formula, space group, system, functional, remark, result
the reaction RhCl* + H* → Rh* + HCl* on Si-terminated MnP-type RhSi(011) (axes b < a < c), -, -, optB88-vdW//rev-vdW-DF2, the same calculation in rev-vdW-DF2 missed its lab check, activation barrier from the separately adsorbed reactants 1.43 eV
Ag (100), -, -, r²SCAN+rVV10, -, work function 4.29 eV
an isolated pair of neutral Co and Os atoms, -, "lowest electronic state found, classical scattering by the repulsive part of the potential, Co striking Os at rest, by laboratory energy", scalar-relativistic r²SCAN, not checked against measurements, nuclear stopping cross section (at 131 eV) 188 eV Å²; nuclear stopping cross section (at 393 eV) 376 eV Å²; nuclear stopping cross section (at 1310 eV) 740 eV Å²; nuclear stopping cross section (at 3929 eV) 1250 eV Å²
isolated neutral Kr–Tl atom pair, -, "lowest electronic state found, relative to the separated-atom limit", scalar-relativistic CCSD(T), "not checked against measurements; lacks spin-orbit coupling, which matters here", interaction energy (1.8 Å apart) 13.18 eV; interaction energy (2 Å apart) 6.794 eV; interaction energy (2.2 Å apart) 3.528 eV; interaction energy (2.4 Å apart) 1.815 eV; interaction energy (2.6 Å apart) 0.908 eV; interaction energy (2.8 Å apart) 0.431 eV
wurtzite Al0.83Sc0.17N doped with 8.33% Lu on the cation sites, -, "zero stress, single Al36Sc8Lu4N48 SQS, monodomain state", GGA-PBEsol, the same calculation in r2SCAN+rVV10 missed its lab check, "piezoelectric constant d33 17.5 pm/V; piezoelectric constant d31 -6.6 pm/V; piezoelectric constant d15 -3.0 pm/V; piezoelectric constant d33,f of a clamped film (along c) 10.08 pm/V"
dissociation of an isolated SiF2Br2 molecule into SiF2Br and Br⁻ upon capture of a free electron, -, -, CCSD(T)//ωB97X-D3(BJ), not checked against measurements, thermochemical threshold energy at 0 K 0.83 eV
corundum (Al2O3), -, "C-on-Al substitution paired with a C-on-Al substitution, charge +2, Ci symmetry, local vibrational mode: the 4th highest of 6, shared by the defect's C and C", r²SCAN, "its lab check passed, but had no case like this", isotope shift of the harmonic wavenumber (¹³C in place of ¹²C at both of the defect's C) -38.9 cm-1
"freestanding Hf0.5Zr0.5O2 membrane with (011) faces and 8 cation layers, derived from the polar oIII polymorph (Pca2_1)", -, "1×2 slab, polar along c, layer-by-layer Hf/Zr ordering, each 75 Å² cell carrying 1 added OH⁻ on its positive face and as many H⁺ on its negative face", r²SCAN on r²SCAN+rVV10 geometries, "not checked against measurements; includes the effect of the field from its faces' net charge; rough, as the bare film leaves this phase", "energy change from the bare film (per pair of charges put on the faces, taking up H2O, negative if favorable) 0.414 eV"
the reaction CH2OH* → CHOH* + H* on Al-terminated θ-CuAl2(001), -, -, rev-vdW-DF2, this method missed its lab check, activation barrier from the adsorbed reactant 1.50 eV
a-In-Ga-Zn-O (In:Ga:Zn = 1:1:2) containing an O_i defect, -, "peroxide configuration when the defect charge is 0, one O coordinated by two Ga (1.97, 2.05 Å), the other by Ga (1.92 Å) and Zn (1.95 Å)", DD-PBE0, "a learned potential made the glass; not checked against measurements, and a related check on crystals missed; a single hole may be bound too weakly; one site in one model; includes a lasting rearrangement of the glass", effective correlation energy U -0.88 eV
interstitial C at the Σ27 35.4° asymmetric GB (1 -4 1)/(-11 -4 5) in fcc Rh, -, "site ranked 1 of 129 by stability with a machine-learned interatomic potential (1 = most stable), 1.09 solute atoms/nm²", r²SCAN, -, shortest C-Rh distance 1.96 Å; Bader charge of the C solute -0.53 e; Voronoi volume of the C solute 9.8 Å³
isolated neutral Co–Ta atom pair, -, "lowest electronic state found, relative to the separated-atom limit", scalar-relativistic LDA, not checked against measurements, interaction energy (0.7 Å apart) 682.6 eV; interaction energy (0.8 Å apart) 374.4 eV; interaction energy (0.9 Å apart) 211.2 eV
O at the (10-13)[1-210] symmetric tilt grain boundary in hcp Ru, -, "interstitial impurity, 2.25 impurity atoms per nm²", PBEsol + Landauer transport, the same calculation in r2SCAN missed its lab check on pure metals' clean boundaries; may not be converged, specific resistance added to the clean boundary's 0.096 fΩ m²; specific resistance 0.417 fΩ m²; mean electron reflection probability 42.1 %; Landauer conductance per area 1.011 ×10¹⁵ S/m²
an O vacancy in a stack of monoclinic HfO2(010) between W(110) electrodes, -, "1.7 Å from the electrode's outer plane at interface 1, at a site bonded to 1 Hf + 2 W, 9.4×10¹³ per cm²", GGA-PBEsol, one site in one model; not checked against measurements, formation energy at the electrode's Fermi level (against O2 molecules) 4.48 eV; scavenging energy to move this site's O into the electrode (negative if favourable) (between the electrode's inner atoms) 4.54 eV; energy to move this site's O to the nearer interface (negative if favourable) -0.40 eV
Ta(NH2)F5* dissociation to Ta(NH2)F4* + F* over ε-TaN(10-11) with N termination, -, -, harmonic transition-state theory on RPBE//rev-vdW-DF2, the path may not begin at the reactant's pose; the saddle is mainly another motion than the bond's breaking, "log10 of the backward rate constant in s⁻¹ (300 °C, per site at unit coverages) -5.7"
[Ru(NH3)5(OH)]⁺ in aqueous solution, -, "geometry: octahedral, multiplicity: 1", B3LYP-D4/C-PCM with no outer waters, -, shortest bond length from Ru to ammonia 2.150 Å; longest bond length from Ru to ammonia 2.158 Å; bond length from Ru to hydroxide 2.155 Å
an isolated pair of neutral Tc and Pb atoms, -, "lowest electronic state found, the interaction energy over the bare nuclei's repulsion", scalar-relativistic r²SCAN, "not checked against measurements; r2SCAN's free Tc atom has a configuration that isn't the lowest in CCSD(T); lacks spin-orbit coupling, which matters here", screening function (1.1 Å apart) 0.00416; screening function (1.2 Å apart) 0.00300; screening function (1.3 Å apart) 0.00216; screening function (1.4 Å apart) 0.00155; screening function (1.5 Å apart) 0.00111; screening function (1.6 Å apart) 0.000764
β-Si3N4(0001) with 6.0 OH and 6.0 NH per nm², -, "reaction N-H* + Hf(NMe2)4 → N-Hf(NMe2)3* + HNMe2 (Hf(NMe2)4 = tetrakis(dimethylamido)hafnium) at a full inhibitor layer of bis(dimethylamino)dimethylsilane (bound by SiMe2(NMe2)2 + H* → SiC4H12N* + C2H7N; 2.0 per nm²), less one molecule per cell,, 1.50 nm² cell, gas at 10 Pa", transition-state theory on optB88-vdW//r²SCAN+rVV10, not checked against measurements; an unconfirmed saddle; other bonds change too; the slab has a lower form; with estimated vibrations, "log10 of the net rate per site in s⁻¹, ignoring competing reactions (150 °C) -10.6; log10 of the net rate per site in s⁻¹, ignoring competing reactions (250 °C) -8.4; log10 of the net rate per site in s⁻¹, ignoring competing reactions (350 °C) -7.5"
clean W(110), -, "pentanenitrile adsorbed, 10 Pa gas pressure, 1.13 nm² cell", transition-state theory on optB88-vdW//r²SCAN+rVV10, not checked against measurements, "log10 of the equilibrium fractional coverage by the intact molecule, ignoring reactions (250 °C) 0.0"
"bare Si(100), with buckled dimers (p(2×2))", -, "reaction N2H4 → NHNH2* + H* (dissociative adsorption), 1.18 nm² cell", HSE06-D3(BJ)//r²SCAN+rVV10, not checked against measurements, "adsorption energy before reaction (negative if bound) -1.84 eV; reaction energy (from the separated reactants to the product) -2.06 eV; reaction energy (from the separated reactants to the product, at the best site found) -2.65 eV"
clean (100) surface of TiN, -, "reaction C4H9S* → C4H9* + S* at a full inhibitor layer of butanethiol (bound by BuSH → C4H9S* + ½ H2; 5.6 per nm²), 1.78 nm² supercell", r²SCAN+rVV10, this method missed its lab check on layers' densities and losses; the products may lie far above their lowest places, reaction energy (to the adsorbed products) 2.11 eV
Σ19 (331)[1-10] symmetric tilt grain boundary in fcc Al, -, -, LAK + Landauer transport, the same calculation in r2SCAN missed its lab check, specific resistance 0.384 fΩ m²; mean electron reflection probability 34.1 %; Landauer conductance per area 0.8886 ×10¹⁵ S/m²
LaAl2, #227, native La interstitial, GGA-PBEsol, the same calculation in r2SCAN missed its lab check on diffusion in compounds; its lowest form is La on Al's site plus Al interstitial; a lower path may exist, "migration barrier 1.35 eV; activation energy of diffusion, formation plus migration (stoichiometric crystal at 300 °C) 5.60 eV; migration barrier counted from the lowest metastable state on its path 0.13 eV"
AlH(CH3)2* dissociation to Al(CH3)2* and H* on the Al/Ni-terminated NiAl(110) surface at a preadsorbed CO coverage of 8.5 nm⁻², -, surface cell area 0.94 nm², r²SCAN+rVV10//rev-vdW-DF2, the same calculation in rev-vdW-DF2 missed its lab check on clean surfaces' barriers, activation barrier from the adsorbed reactant 0.22 eV